Relaxed structures from a DFT study of interstitial Co inside the layer in free-standing monolayer InSe

They can include metastable forms and reference structures, such as a clean host or a free molecule. Learned potentials proposed many of the starting structures, and made any amorphous part.

A slab (CoIn72Se72, charge +2, net moment 1 μB), relaxed in HSE06:
145
Lattice="24.2335 0 0 -12.1167 20.9868 0 0 0 21" pbc="T T F"
Se 4.063 2.345 7.826
Se 8.084 2.335 7.836
Se 12.11 2.334 7.833
Se 16.134 2.343 7.818
Se -2.018 5.839 7.835
Se 6.063 5.838 7.844
Se 10.096 5.833 7.836
Se 14.132 5.836 7.835
Se 18.17 5.849 7.828
Se 2.029 5.851 7.835
Se -4.036 9.327 7.843
Se 0.002 9.327 7.848
Se 4.04 9.331 7.847
Se 8.076 9.325 7.847
Se 12.117 9.325 7.841
Se 16.156 9.331 7.836
Se -6.055 12.822 7.84
Se -2.018 12.821 7.84
Se 2.019 12.82 7.848
Se 6.048 12.814 7.842
Se 10.096 12.804 7.828
Se 14.146 12.815 7.831
Se -8.065 16.314 7.829
Se -4.036 16.318 7.839
Se -0.002 16.317 7.838
Se 4.026 16.31 7.832
Se -6.036 19.816 7.829
Se -2.019 19.817 7.831
Se 2 19.814 7.825
Se 0.028 2.375 7.885
Se 20.171 2.37 7.888
Se 8.053 16.291 7.89
Se 12.136 16.293 7.89
Se -10.037 19.812 7.864
Se 6.002 19.809 7.862
Se 10.102 19.845 8.011
In 0.146 0.067 9.039
In 20.055 0.058 9.038
In 10.094 17.382 9.045
In 4.128 0.038 9.1
In 8.099 0.008 9.092
In 12.099 0.007 9.089
In 16.069 0.037 9.094
In 6.088 3.515 9.098
In 10.098 3.508 9.095
In 14.109 3.513 9.09
In -2.018 3.552 9.109
In 2.102 3.556 9.105
In 18.093 3.554 9.099
In -4.046 7.008 9.099
In 0.009 7.008 9.103
In 4.056 7.009 9.105
In 8.086 6.994 9.103
In 12.11 6.994 9.097
In 16.141 7.008 9.093
In -6.058 10.491 9.097
In -2.019 10.496 9.102
In 2.021 10.49 9.107
In 6.058 10.478 9.108
In 10.098 10.467 9.103
In 14.138 10.478 9.097
In 8.072 13.904 9.11
In 12.123 13.902 9.103
In -8.068 13.975 9.095
In -4.033 13.986 9.097
In -0.004 13.986 9.101
In 4.029 13.975 9.106
In -10.043 17.461 9.105
In -6.039 17.486 9.094
In -2.018 17.488 9.093
In 2.001 17.486 9.093
In 6.002 17.46 9.109
Co 10.098 19.852 10.501
In 4.129 0.038 11.897
In 8.099 0.007 11.895
In 12.098 0.008 11.892
In 16.069 0.038 11.891
In 6.089 3.513 11.902
In 10.099 3.507 11.896
In 14.108 3.513 11.894
In -2.019 3.55 11.893
In 2.103 3.555 11.9
In 18.092 3.554 11.894
In -4.048 7.008 11.902
In 0.008 7.008 11.905
In 4.057 7.009 11.908
In 8.087 6.993 11.905
In 12.11 6.993 11.898
In 16.14 7.008 11.896
In -6.058 10.492 11.898
In -2.019 10.497 11.903
In 2.02 10.492 11.908
In 6.059 10.479 11.911
In 10.098 10.467 11.907
In 14.138 10.479 11.9
In 8.073 13.904 11.906
In 12.124 13.902 11.899
In -8.067 13.975 11.898
In -4.033 13.987 11.898
In -0.006 13.987 11.901
In 4.029 13.975 11.908
In -10.041 17.461 11.89
In -6.039 17.486 11.897
In -2.02 17.489 11.894
In 2 17.486 11.895
In 6.003 17.459 11.894
In 0.147 0.066 11.963
In 20.054 0.059 11.962
In 10.094 17.382 11.96
Se 10.102 19.846 12.992
Se 0.027 2.373 13.118
Se 20.167 2.37 13.112
Se 8.055 16.295 13.12
Se 12.139 16.295 13.11
Se -10.035 19.811 13.135
Se 5.998 19.812 13.133
Se 4.065 2.342 13.175
Se 8.088 2.331 13.156
Se 12.112 2.332 13.153
Se 16.131 2.342 13.169
Se -2.021 5.838 13.168
Se 2.028 5.848 13.173
Se 6.065 5.833 13.163
Se 10.101 5.829 13.162
Se 14.133 5.834 13.154
Se 18.166 5.848 13.167
Se -4.039 9.327 13.157
Se -0.002 9.327 13.161
Se 4.039 9.33 13.169
Se 8.079 9.323 13.166
Se 12.121 9.323 13.159
Se 16.157 9.329 13.157
Se -6.055 12.823 13.155
Se -2.02 12.824 13.161
Se 2.015 12.824 13.162
Se 6.048 12.816 13.176
Se 10.1 12.805 13.182
Se 14.149 12.815 13.166
Se -8.062 16.314 13.164
Se -4.035 16.32 13.153
Se -0.004 16.322 13.153
Se 4.022 16.316 13.169
Se -6.033 19.815 13.162
Se -2.017 19.818 13.155
Se 1.997 19.817 13.158

A slab (CoIn72Se72, charge +1, net moment 2 μB), relaxed in HSE06:
145
Lattice="24.2335 0 0 -12.1167 20.9868 0 0 0 21" pbc="T T F"
Se 4.046 2.339 7.838
Se 8.079 2.333 7.844
Se 12.115 2.332 7.845
Se 16.148 2.339 7.839
Se 0.005 2.357 7.848
Se 20.188 2.361 7.845
Se -2.019 5.839 7.843
Se 2.021 5.839 7.842
Se 6.059 5.833 7.844
Se 10.097 5.83 7.844
Se 14.135 5.832 7.844
Se 18.173 5.839 7.842
Se -4.039 9.333 7.845
Se 0 9.333 7.845
Se 4.036 9.328 7.843
Se 8.076 9.324 7.845
Se 12.118 9.324 7.845
Se 16.158 9.328 7.843
Se -6.057 12.828 7.845
Se -2.019 12.829 7.844
Se 2.019 12.828 7.846
Se 6.05 12.815 7.842
Se 10.098 12.811 7.843
Se 14.145 12.815 7.842
Se -8.076 16.324 7.845
Se -4.038 16.325 7.845
Se 0.001 16.325 7.846
Se 4.039 16.325 7.846
Se 12.136 16.293 7.847
Se -6.052 19.821 7.839
Se -2.019 19.821 7.843
Se 2.013 19.821 7.841
Se 8.061 16.294 7.851
Se -10.086 19.826 7.869
Se 6.045 19.827 7.87
Se 10.094 19.797 7.864
In 0.043 0.046 9.058
In 4.076 0.02 9.101
In 8.085 0.004 9.099
In 12.109 0.004 9.101
In 16.116 0.021 9.104
In 20.147 0.053 9.057
In -2.02 3.526 9.102
In 2.049 3.522 9.1
In 6.07 3.506 9.098
In 10.097 3.501 9.1
In 14.124 3.506 9.1
In 18.144 3.523 9.1
In -4.042 7.008 9.099
In 0.004 7.008 9.1
In 4.045 7.001 9.1
In 8.08 6.993 9.101
In 12.114 6.993 9.102
In 16.148 7.002 9.1
In -6.059 10.496 9.1
In -2.019 10.5 9.1
In 2.02 10.496 9.102
In 6.055 10.481 9.102
In 10.097 10.474 9.102
In 14.139 10.481 9.102
In 8.07 13.941 9.103
In 12.125 13.942 9.103
In -8.073 13.986 9.101
In -4.036 13.992 9.1
In -0.002 13.993 9.102
In 4.034 13.987 9.101
In 10.1 17.38 9.055
In -10.081 17.478 9.104
In -6.05 17.491 9.1
In -2.019 17.491 9.101
In 2.012 17.491 9.102
In 6.043 17.479 9.107
Co 10.091 19.808 10.501
In 0.042 0.046 11.946
In 4.077 0.021 11.897
In 8.084 0.004 11.899
In 12.109 0.004 11.902
In 16.116 0.021 11.9
In 20.148 0.052 11.947
In -2.02 3.526 11.895
In 2.05 3.522 11.899
In 6.07 3.506 11.899
In 10.097 3.501 11.9
In 14.124 3.506 11.901
In 18.144 3.524 11.899
In -4.043 7.007 11.899
In 0.003 7.007 11.899
In 4.045 7.001 11.901
In 8.08 6.992 11.901
In 12.114 6.992 11.902
In 16.149 7.002 11.9
In -6.059 10.495 11.9
In -2.02 10.499 11.9
In 2.02 10.495 11.902
In 6.055 10.481 11.903
In 10.097 10.474 11.902
In 14.139 10.481 11.902
In 8.07 13.941 11.901
In 12.125 13.942 11.902
In -8.073 13.986 11.901
In -4.037 13.992 11.9
In -0.003 13.992 11.901
In 4.034 13.986 11.901
In -10.081 17.478 11.895
In -6.05 17.491 11.9
In -2.02 17.491 11.901
In 2.012 17.491 11.902
In 6.043 17.478 11.898
In 10.1 17.382 11.951
Se -10.085 19.826 13.131
Se 6.045 19.827 13.133
Se 10.095 19.798 13.141
Se 4.046 2.339 13.161
Se 8.079 2.333 13.156
Se 12.114 2.333 13.156
Se 16.148 2.341 13.162
Se 0.005 2.358 13.152
Se 20.188 2.362 13.155
Se -2.02 5.839 13.156
Se 2.02 5.838 13.158
Se 6.058 5.831 13.157
Se 10.097 5.829 13.158
Se 14.136 5.832 13.158
Se 18.174 5.839 13.158
Se -4.039 9.332 13.155
Se -0.001 9.332 13.156
Se 4.036 9.327 13.159
Se 8.076 9.323 13.158
Se 12.119 9.323 13.158
Se 16.159 9.327 13.159
Se -6.057 12.827 13.155
Se -2.02 12.828 13.157
Se 2.019 12.828 13.156
Se 6.05 12.815 13.162
Se 10.097 12.811 13.162
Se 14.145 12.815 13.161
Se -8.076 16.324 13.156
Se -4.039 16.325 13.155
Se 0 16.325 13.156
Se 4.038 16.324 13.157
Se 8.061 16.294 13.153
Se 12.137 16.294 13.156
Se -6.053 19.821 13.16
Se -2.021 19.822 13.157
Se 2.012 19.821 13.162

A slab (CoIn72Se72, charge +1, net moment 2 μB), relaxed in HSE06:
145
Lattice="24.2335 0 0 -12.1167 20.9868 0 0 0 21" pbc="T T F"
Se 8.081 2.333 7.839
Se 12.116 2.333 7.839
Se 0.006 2.381 7.8
Se 20.191 2.378 7.803
Se 2.027 5.849 7.834
Se 6.061 5.832 7.839
Se 10.099 5.83 7.839
Se 14.136 5.831 7.839
Se 18.17 5.848 7.835
Se -4.036 9.331 7.84
Se 0 9.332 7.84
Se 4.038 9.329 7.839
Se 8.079 9.326 7.838
Se 12.118 9.325 7.839
Se 16.159 9.329 7.839
Se -6.053 12.825 7.84
Se -2.018 12.826 7.84
Se 2.017 12.825 7.84
Se 6.047 12.811 7.834
Se 14.15 12.811 7.834
Se -4.035 16.32 7.839
Se -0.001 16.321 7.84
Se 8.04 16.295 7.8
Se 12.158 16.294 7.799
Se -10.051 19.802 7.799
Se -6.038 19.818 7.834
Se -2.018 19.819 7.839
Se 2.003 19.818 7.835
Se 6.018 19.802 7.803
Se 4.04 2.332 7.856
Se 16.158 2.332 7.858
Se -2.018 5.832 7.858
Se 10.098 12.826 7.856
Se -8.075 16.322 7.856
Se 4.039 16.323 7.858
Se 10.099 19.821 8.159
In 8.092 0.006 9.096
In 12.106 0.006 9.097
In 0.229 0.132 9.094
In 19.969 0.132 9.103
In -2.018 3.506 9.1
In 2.036 3.536 9.094
In 6.073 3.506 9.097
In 10.099 3.502 9.096
In 14.124 3.506 9.098
In 18.162 3.535 9.096
In -4.046 7.009 9.099
In 0.009 7.01 9.098
In 4.051 7.004 9.096
In 8.082 6.994 9.096
In 12.115 6.994 9.096
In 16.146 7.004 9.097
In -6.056 10.494 9.097
In -2.018 10.498 9.097
In 2.02 10.494 9.097
In 6.058 10.481 9.096
In 10.099 10.478 9.097
In 14.139 10.48 9.096
In -8.069 13.978 9.098
In -4.034 13.99 9.097
In -0.002 13.99 9.097
In 4.033 13.978 9.098
In 8.055 13.96 9.094
In 12.143 13.959 9.094
In 10.099 17.227 9.093
In -10.089 17.485 9.098
In -6.041 17.49 9.098
In -2.018 17.489 9.097
In 2.005 17.49 9.099
In 6.053 17.486 9.1
In -8.037 20.982 9.093
In 4.002 20.981 9.096
Co 10.106 19.817 10.559
In 8.091 0.006 11.896
In 12.105 0.006 11.897
In 0.232 0.134 11.899
In 19.96 0.137 11.905
In -2.019 3.507 11.901
In 2.037 3.537 11.9
In 6.074 3.507 11.896
In 10.098 3.502 11.897
In 14.123 3.507 11.897
In 18.16 3.538 11.902
In -4.046 7.01 11.897
In 0.009 7.01 11.897
In 4.051 7.004 11.896
In 8.082 6.994 11.897
In 12.115 6.994 11.897
In 16.146 7.005 11.897
In -6.057 10.495 11.897
In -2.018 10.498 11.897
In 2.02 10.494 11.897
In 6.058 10.48 11.896
In 10.098 10.477 11.896
In 14.139 10.481 11.896
In -8.069 13.978 11.896
In -4.035 13.99 11.897
In -0.002 13.99 11.897
In 4.032 13.978 11.897
In 8.054 13.958 11.9
In 12.142 13.958 11.9
In 10.098 17.223 11.899
In -10.09 17.485 11.899
In -6.042 17.49 11.896
In -2.019 17.489 11.897
In 2.004 17.49 11.897
In 6.052 17.486 11.901
In -8.036 20.983 11.899
In 3.998 20.982 11.902
Se 10.094 19.824 12.906
Se 4.041 2.333 13.137
Se 16.156 2.333 13.138
Se -2.018 5.834 13.139
Se 10.098 12.824 13.137
Se -8.074 16.322 13.138
Se 4.037 16.322 13.139
Se 8.081 2.333 13.154
Se 12.115 2.333 13.155
Se 0.009 2.382 13.196
Se 20.187 2.385 13.201
Se 2.028 5.849 13.16
Se 6.062 5.832 13.154
Se 10.098 5.83 13.153
Se 14.135 5.832 13.155
Se 18.168 5.851 13.161
Se -4.037 9.333 13.155
Se 0 9.332 13.155
Se 4.038 9.329 13.155
Se 8.079 9.325 13.154
Se 12.118 9.325 13.154
Se 16.158 9.33 13.155
Se -6.053 12.825 13.155
Se -2.019 12.826 13.154
Se 2.016 12.825 13.155
Se 6.047 12.81 13.16
Se 14.15 12.81 13.16
Se -4.035 16.321 13.154
Se -0.002 16.32 13.155
Se 8.04 16.292 13.196
Se 12.157 16.292 13.196
Se -10.05 19.803 13.195
Se -6.038 19.818 13.16
Se -2.019 19.819 13.155
Se 1.999 19.818 13.161
Se 6.01 19.802 13.2

A slab (CoIn72Se72, net moment 1 μB), relaxed in HSE06:
145
Lattice="24.2335 0 0 -12.1167 20.9868 0 0 0 21" pbc="T T F"
Se 10.104 19.818 7.379
Se 4.059 2.344 7.616
Se 8.084 2.333 7.638
Se 12.118 2.331 7.637
Se 16.149 2.335 7.607
Se 0.027 2.43 7.582
Se 6.062 5.834 7.639
Se 10.099 5.828 7.639
Se 14.137 5.829 7.637
Se 18.177 5.827 7.625
Se -2.026 5.85 7.605
Se 2.029 5.855 7.623
Se -4.047 9.335 7.63
Se -0.005 9.336 7.626
Se 4.037 9.328 7.631
Se 8.075 9.321 7.638
Se 12.119 9.321 7.638
Se 16.153 9.326 7.634
Se -6.07 12.835 7.633
Se -2.029 12.831 7.629
Se 2.01 12.825 7.626
Se 6.041 12.804 7.624
Se 10.096 12.802 7.616
Se 14.131 12.822 7.635
Se 8.005 16.25 7.58
Se -8.107 16.34 7.635
Se -4.053 16.329 7.634
Se -0.011 16.326 7.631
Se 4.017 16.319 7.606
Se -6.057 19.827 7.635
Se -2.02 19.823 7.635
Se 2.022 19.82 7.625
Se 20.196 2.31 7.693
Se 12.098 16.298 7.656
Se -10.084 19.849 7.658
Se 6.078 19.83 7.693
In -0.028 0.098 8.733
In 9.998 17.464 8.731
In 8.168 20.934 8.85
In 4.063 0.028 8.897
In 8.08 0.001 8.893
In 16.138 0.021 8.888
In -2.009 3.537 8.886
In 2.064 3.533 8.881
In 6.069 3.504 8.891
In 10.102 3.497 8.894
In 14.14 3.495 8.886
In 18.148 3.502 8.887
In -4.041 7.002 8.88
In -0.006 7.003 8.875
In 4.044 7.006 8.893
In 8.082 6.993 8.895
In 12.119 6.992 8.893
In 16.16 6.994 8.887
In -6.065 10.501 8.885
In -2.025 10.499 8.882
In 2.016 10.495 8.883
In 6.052 10.483 8.893
In 10.097 10.481 8.89
In 14.137 10.491 8.892
In 8.069 13.936 8.88
In -4.048 13.996 8.886
In -0.008 13.993 8.883
In 4.029 13.992 8.876
In 12.104 13.957 8.896
In 16.144 14.005 8.887
In -6.076 17.492 8.887
In -2.03 17.49 8.887
In 2.013 17.488 8.881
In 6.03 17.46 8.886
In 14.109 17.504 8.911
In 0.003 20.984 8.888
Co 10.273 19.718 9.936
In 4.013 0.011 11.691
In 8.07 -0.002 11.693
In 16.17 0.014 11.678
In -2.001 3.493 11.673
In 2.013 3.464 11.674
In 6.056 3.496 11.691
In 10.099 3.496 11.693
In 14.145 3.493 11.688
In 18.17 3.478 11.677
In -4.033 6.986 11.681
In -0.006 6.989 11.676
In 4.033 6.99 11.692
In 8.078 6.995 11.694
In 12.119 6.995 11.692
In 16.164 6.99 11.687
In -6.06 10.494 11.684
In -2.021 10.493 11.681
In 2.019 10.493 11.682
In 6.06 10.501 11.692
In 10.097 10.496 11.691
In 14.134 10.501 11.692
In -8.083 13.997 11.686
In -4.043 13.993 11.685
In 0 13.992 11.682
In 4.042 13.999 11.677
In 8.104 14.014 11.674
In 12.094 14.008 11.69
In -10.1 17.49 11.702
In -6.067 17.49 11.687
In -2.02 17.49 11.685
In 2.031 17.489 11.682
In 6.073 17.475 11.673
In 0.009 20.982 11.688
In 10.152 17.84 11.829
In 8.351 20.829 11.807
In 11.84 20.764 11.829
Se -0.008 2.25 12.858
Se 4.036 2.336 12.949
Se 8.077 2.332 12.944
Se 12.122 2.329 12.939
Se 20.21 2.286 12.853
Se -2.016 5.821 12.937
Se 2.007 5.807 12.923
Se 6.056 5.829 12.944
Se 10.099 5.829 12.946
Se 14.142 5.827 12.938
Se 18.185 5.814 12.933
Se -4.039 9.321 12.931
Se 0 9.323 12.93
Se 4.037 9.329 12.94
Se 8.077 9.33 12.944
Se 12.117 9.328 12.943
Se 16.156 9.326 12.937
Se -6.063 12.826 12.936
Se -2.021 12.825 12.935
Se 2.023 12.827 12.93
Se 6.072 12.848 12.923
Se 10.092 12.825 12.948
Se 14.124 12.84 12.936
Se -8.078 16.323 12.948
Se -4.042 16.326 12.937
Se 0.005 16.326 12.932
Se 4.049 16.324 12.937
Se 8.145 16.371 12.859
Se 12.088 16.353 12.911
Se -10.138 19.831 12.911
Se -6.077 19.824 12.937
Se -2.019 19.821 12.938
Se 2.038 19.82 12.934
Se 6.106 19.83 12.854
Se 16.159 2.33 12.953
Se 10.022 19.866 13.621

A slab (CoIn72Se72, net moment 1 μB), relaxed in HSE06:
145
Lattice="24.2335 0 0 -12.1167 20.9868 0 0 0 21" pbc="T T F"
Se 10.098 19.822 7.573
Se 4.046 2.336 7.837
Se 8.079 2.332 7.849
Se 12.117 2.332 7.849
Se 16.15 2.336 7.837
Se -2.019 5.822 7.843
Se 2.018 5.825 7.848
Se 6.059 5.831 7.849
Se 10.098 5.83 7.848
Se 14.137 5.831 7.849
Se 18.178 5.825 7.849
Se 4.04 9.328 7.849
Se 8.078 9.328 7.849
Se 12.118 9.328 7.849
Se 16.156 9.328 7.849
Se -2.019 12.826 7.849
Se 6.062 12.831 7.848
Se 10.098 12.819 7.836
Se 14.134 12.831 7.849
Se -8.084 16.328 7.843
Se 4.047 16.328 7.843
Se -6.063 19.822 7.849
Se 2.026 19.822 7.849
Se 0.006 2.313 7.877
Se 20.19 2.312 7.878
Se -4.038 9.325 7.85
Se 0.001 9.325 7.85
Se -6.06 12.828 7.851
Se 2.023 12.828 7.85
Se -4.041 16.326 7.851
Se 0.003 16.326 7.851
Se 8.099 16.329 7.878
Se 12.098 16.33 7.877
Se -10.111 19.836 7.877
Se -2.019 19.822 7.85
Se 6.074 19.836 7.877
In 10.099 17.606 9.049
In 8.179 20.929 9.049
In 12.017 20.93 9.049
In 4.042 0.014 9.104
In 8.076 -0.001 9.102
In 12.12 -0.001 9.102
In 16.154 0.014 9.104
In 2.033 3.494 9.103
In 6.06 3.499 9.102
In 10.098 3.498 9.103
In 14.136 3.499 9.101
In 18.163 3.494 9.103
In 22.215 3.491 9.107
In -4.034 6.99 9.101
In -0.004 6.99 9.101
In 4.037 6.995 9.101
In 8.079 6.996 9.102
In 12.117 6.996 9.102
In 16.159 6.995 9.101
In -6.057 10.494 9.102
In -2.019 10.494 9.102
In 2.02 10.494 9.102
In 6.059 10.497 9.101
In 10.098 10.493 9.101
In 14.137 10.497 9.102
In -8.08 13.999 9.102
In -4.039 13.992 9.103
In 0.001 13.992 9.102
In 4.043 13.999 9.101
In 8.089 13.983 9.103
In 12.107 13.983 9.103
In -6.065 17.489 9.102
In -2.019 17.489 9.103
In 2.028 17.489 9.102
In 6.065 17.493 9.107
In 14.131 17.493 9.107
Co 10.1 19.822 10.501
In 4.042 0.014 11.898
In 8.076 -0.001 11.902
In 12.12 -0.001 11.902
In 16.154 0.014 11.898
In 2.033 3.494 11.898
In 6.06 3.499 11.902
In 10.098 3.498 11.901
In 14.136 3.499 11.902
In 18.163 3.494 11.898
In 22.215 3.491 11.894
In -4.034 6.99 11.901
In -0.004 6.99 11.901
In 4.037 6.995 11.901
In 8.078 6.996 11.901
In 12.118 6.996 11.901
In 16.159 6.995 11.901
In -6.057 10.494 11.901
In -2.019 10.493 11.901
In 2.02 10.494 11.901
In 6.059 10.497 11.901
In 10.098 10.493 11.901
In 14.137 10.497 11.901
In -8.08 13.999 11.902
In -4.039 13.992 11.902
In 0.001 13.992 11.902
In 4.043 13.999 11.901
In 8.089 13.983 11.898
In 12.107 13.983 11.898
In -6.065 17.489 11.902
In -2.019 17.489 11.902
In 2.028 17.489 11.902
In 6.066 17.493 11.894
In 14.13 17.493 11.894
In 10.098 17.606 11.952
In 8.179 20.93 11.951
In 12.018 20.93 11.952
Se 0.006 2.312 13.123
Se 20.19 2.312 13.123
Se 8.099 16.329 13.124
Se 12.097 16.329 13.123
Se -10.111 19.836 13.124
Se 6.074 19.837 13.123
Se 4.046 2.336 13.166
Se 8.079 2.332 13.154
Se 12.117 2.332 13.154
Se 16.151 2.336 13.165
Se -2.019 5.821 13.159
Se 2.018 5.825 13.154
Se 6.059 5.831 13.154
Se 10.098 5.831 13.155
Se 14.137 5.831 13.154
Se 18.178 5.825 13.154
Se -4.038 9.325 13.153
Se 0.001 9.325 13.153
Se 4.04 9.328 13.153
Se 8.078 9.328 13.154
Se 12.118 9.328 13.154
Se 16.156 9.328 13.154
Se -6.061 12.827 13.153
Se -2.019 12.826 13.155
Se 2.023 12.828 13.153
Se 6.063 12.831 13.154
Se 10.098 12.819 13.165
Se 14.133 12.831 13.154
Se -8.085 16.328 13.16
Se -4.041 16.325 13.154
Se 0.004 16.325 13.153
Se 4.048 16.328 13.159
Se -6.064 19.823 13.154
Se -2.019 19.822 13.154
Se 2.026 19.822 13.154
Se 10.098 19.822 13.427

A slab (CoIn72Se72, charge -1), relaxed in HSE06:
145
Lattice="24.2335 0 0 -12.1167 20.9868 0 0 0 21" pbc="T T F"
Se 10.096 19.822 7.305
Se 0.021 2.334 7.603
Se 4.051 2.339 7.583
Se 8.08 2.332 7.606
Se 12.114 2.332 7.606
Se 16.143 2.339 7.583
Se 20.173 2.334 7.603
Se -2.02 5.819 7.584
Se 2.022 5.831 7.595
Se 6.059 5.832 7.606
Se 10.097 5.83 7.609
Se 14.135 5.832 7.606
Se 18.172 5.831 7.595
Se -4.039 9.325 7.597
Se 0 9.325 7.597
Se 4.04 9.327 7.602
Se 8.077 9.326 7.606
Se 12.118 9.326 7.606
Se 16.154 9.327 7.602
Se -6.061 12.827 7.596
Se -2.02 12.825 7.595
Se 2.022 12.827 7.597
Se 6.058 12.822 7.595
Se 10.097 12.812 7.583
Se 14.136 12.822 7.595
Se -8.088 16.329 7.584
Se -4.041 16.325 7.596
Se 0.002 16.325 7.597
Se 4.048 16.329 7.584
Se 8.087 16.304 7.603
Se 12.107 16.304 7.602
Se -10.085 19.839 7.602
Se -6.056 19.823 7.595
Se -2.02 19.823 7.602
Se 2.016 19.823 7.595
Se 6.046 19.839 7.603
In -4.03 6.983 8.845
In -0.01 6.983 8.845
In -6.057 10.495 8.849
In -2.02 10.491 8.847
In 2.018 10.494 8.849
In -8.085 14.006 8.844
In -4.041 13.993 8.847
In 0.002 13.993 8.847
In 4.045 14.006 8.845
In -6.074 17.488 8.844
In -2.02 17.488 8.849
In 2.035 17.488 8.845
In 10.097 17.588 8.771
In 8.163 20.938 8.772
In 12.031 20.937 8.771
In 4.04 0.011 8.853
In 16.153 0.012 8.854
In 2.03 3.494 8.853
In 6.054 3.495 8.856
In 10.097 3.496 8.86
In 14.14 3.495 8.856
In 18.164 3.494 8.854
In 22.214 3.471 8.855
In 4.032 6.995 8.856
In 8.076 6.997 8.86
In 12.118 6.997 8.86
In 16.162 6.995 8.856
In 6.056 10.5 8.856
In 10.097 10.499 8.856
In 14.138 10.5 8.856
In 8.086 13.984 8.853
In 12.108 13.984 8.853
In 6.081 17.502 8.855
In 14.113 17.503 8.854
In -4.043 20.982 8.856
In 0.004 20.982 8.856
Co 10.097 19.821 9.903
In 3.98 -0.001 11.647
In 16.214 -0.001 11.647
In 1.988 3.448 11.647
In 18.205 3.448 11.647
In 22.214 3.458 11.646
In -4.03 6.976 11.645
In -0.01 6.976 11.645
In -6.059 10.494 11.647
In -2.02 10.489 11.646
In 2.019 10.494 11.647
In -8.09 14.009 11.645
In -4.043 13.994 11.646
In 0.004 13.994 11.646
In 4.051 14.01 11.645
In 8.106 14.043 11.647
In 12.089 14.043 11.647
In -6.08 17.491 11.645
In -2.02 17.489 11.647
In 2.041 17.491 11.645
In 6.093 17.509 11.646
In 14.101 17.509 11.645
In 6.042 3.489 11.655
In 10.097 3.494 11.658
In 14.152 3.489 11.655
In 4.025 6.984 11.655
In 8.074 6.998 11.658
In 12.12 6.998 11.658
In 16.169 6.984 11.655
In 6.061 10.512 11.655
In 10.097 10.512 11.655
In 14.133 10.511 11.655
In -4.056 20.981 11.655
In 0.017 20.981 11.655
In 10.097 17.939 11.76
In 8.467 20.762 11.76
In 11.727 20.762 11.76
Se -0.018 2.249 12.842
Se 20.212 2.249 12.841
Se 8.141 16.38 12.842
Se 12.053 16.38 12.842
Se -10.178 19.847 12.842
Se 6.139 19.848 12.841
Se 4.032 2.328 12.91
Se 8.073 2.33 12.905
Se 12.121 2.33 12.905
Se 16.162 2.328 12.911
Se -2.02 5.812 12.899
Se 2.007 5.804 12.892
Se 6.054 5.827 12.905
Se 10.097 5.83 12.909
Se 14.14 5.827 12.905
Se 18.187 5.804 12.893
Se -4.04 9.32 12.894
Se 0 9.32 12.894
Se 4.039 9.327 12.899
Se 8.078 9.333 12.905
Se 12.116 9.333 12.905
Se 16.155 9.328 12.899
Se -6.066 12.829 12.894
Se -2.02 12.825 12.896
Se 2.026 12.829 12.894
Se 6.074 12.849 12.893
Se 10.097 12.834 12.91
Se 14.12 12.849 12.892
Se -8.093 16.332 12.899
Se -4.046 16.328 12.894
Se 0.006 16.328 12.894
Se 4.054 16.332 12.899
Se -6.087 19.824 12.892
Se -2.02 19.822 12.899
Se 2.048 19.824 12.893
Se 10.096 19.822 13.695
